First-principles data

Within r2SCAN+rVV10, Fm-3m CaF2(111) on P-3m1 Nd2O3(0001) is found to have a work of separation of 1.54 J/m², a shortest distance across of 2.39 Å and an interface dipole of 0.377 eV.

rhombohedral cadmium chloride (0001) deposited on rhombohedral SmSI(0001) was studied in r2SCAN+rVV10, where its work of separation equals 0.151 J/m², its shortest distance across equals 3.63 Å and its interface dipole equals -0.0162 eV.

cubic rubidium manganese fluoride (100) deposited on tetragonal zirconia(001) was studied in r2SCAN+rVV10, where its work of separation equals 0.853 J/m², its shortest distance across equals 2.07 Å and its interface dipole equals -1.24 eV.

cubic calcium(100) deposited on cubic yttrium antimonide (100) was studied in r2SCAN+rVV10, where its work of separation equals 1.05 J/m², its shortest distance across equals 3.03 Å and its contact potential equals -1.23 eV.

monoclinic HgCdO2(11-1) deposited on triclinic calcium pyrovanadate (101), fit 3 was studied in r2SCAN+rVV10, where its work of separation equals 0.715 J/m², its shortest distance across equals 2.19 Å and its interface dipole equals -0.389 eV.

F-43m CdSe(110) on P213 FeSi(110) was studied in r2SCAN+rVV10, where its work of separation equals 1.53 J/m², its shortest distance across equals 2.43 Å and its interface dipole equals -0.880 eV.

Within r2SCAN+rVV10, R-3c AlF3(01-12) on P42/mnm ZnSb2O6(101) is found to have a work of separation of 1.55 J/m², a shortest distance across of 1.78 Å and an interface dipole of 1.69 eV.

tetragonal tin dioxide (100) deposited on cubic barium telluride (100) was studied in r2SCAN+rVV10, where its work of separation equals 0.973 J/m², its shortest distance across equals 2.47 Å and its interface dipole equals 2.41 eV.

cubic gallium antimonide (110) deposited on tetragonal InGaSb2(100) [zincblende (110)] was studied in r2SCAN+rVV10, where its work of separation equals 1.27 J/m², its shortest distance across equals 2.65 Å and its interface dipole equals -0.00846 eV.

hexagonal tungsten mononitride (10-10) deposited on tantalum nitride (10-10) [P-6m2], fit 2 was studied in r2SCAN+rVV10, where its work of separation equals 3.56 J/m², its shortest distance across equals 2.14 Å and its contact potential equals -0.455 eV.

Within r2SCAN+rVV10, trigonal zirconium disulfide (0001) deposited on orthorhombic AgCd2GaS4(110) is found to have a work of separation of 0.237 J/m², a shortest distance across of 2.85 Å and an interface dipole of -0.147 eV.

Within r2SCAN+rVV10, hexagonal holmium(10-11) deposited on cubic calcium fluoride (111) (remark: this method failed a lab check: work of separation) is found to have a work of separation of 0.880 J/m².

Within r2SCAN+rVV10, cubic calcium(100) deposited on tetragonal hafnium dihydride (101) is found to have a work of separation of 1.19 J/m², a shortest distance across of 2.31 Å and a contact potential of -0.946 eV.

Within r2SCAN+rVV10, Fm-3m Pd(111) on Pm-3m TiIr3(111) is found to have a work of separation of 4.84 J/m², a shortest distance across of 2.71 Å and a contact potential of 0.257 eV.

cubic lead fluoride (110) deposited on tetragonal silver aluminum selenide (101) was studied in r2SCAN+rVV10, where its work of separation equals 0.887 J/m², its shortest distance across equals 1.71 Å and its interface dipole equals -1.83 eV.

cubic gallium arsenide (111)A deposited on monoclinic Zn3Mo2O9(001), fit 2 was studied in r2SCAN+rVV10, where its work of separation equals 0.702 J/m², its shortest distance across equals 2.02 Å and its interface dipole equals 0.0101 eV.

Within r2SCAN+rVV10, Fm-3m Cu(111) on C2/c Ta2O5(110) (remark: this method failed a lab check: work of separation) is found to have a work of separation of 1.04 J/m².

Within r2SCAN+rVV10, Fm-3m Cu(111) on P21/c NdPO4(010), fit 2 (remark: this method failed a lab check: work of separation) is found to have a work of separation of 0.600 J/m².

Within r2SCAN+rVV10, cubic platinum(110) deposited on orthorhombic calcium titanate (010), fit 4 (remark: this method failed a lab check: work of separation) is found to have a work of separation of 1.70 J/m².

Within r2SCAN+rVV10, the tantalum pentoxide (111)–titanium nitride (001) interface (remark: this method failed a lab check: a work of adhesion's change between two substrates) is found to have a work of separation of 1.34 J/m², a work of adhesion (at most twice the metal's surface energy) of 1.34 J/m² and a contact angle of 104 degrees.

P6/mmm HfB2(0001) on 4H SiC(0001)B, fit 3 was studied in r2SCAN+rVV10 (remark: this method failed a lab check: work of separation), where its work of separation equals 6.20 J/m².

R-3c TeO3(01-12) on P43212 ZnP2(001) was studied in r2SCAN+rVV10, where its work of separation equals 2.96 J/m², its shortest distance across equals 1.58 Å and its interface dipole equals 3.90 eV.

cubic gallium antimonide (111)A deposited on rhombohedral Bi4Te3(10-14) was studied in r2SCAN+rVV10, where its work of separation equals 0.864 J/m², its shortest distance across equals 2.71 Å and its interface dipole equals 0.210 eV.

hexagonal molybdenum mononitride (11-20) deposited on cubic vanadium dihydride (111) was studied in r2SCAN+rVV10, where its work of separation equals 2.53 J/m², its shortest distance across equals 1.89 Å and its contact potential equals -0.470 eV.